crystal, system, functional, remark, "ΔE_seg for the lowest-energy segregation site, bulk Al3Sc substitutional reference (negative = attractive) [eV]"
Mg on the Al sublattice at the Σ5 (210)[001] symmetric tilt GB of Cu3Au-type Al3Sc, one solute atom per 1.12 nm², RPBE, not checked against measurements, -0.16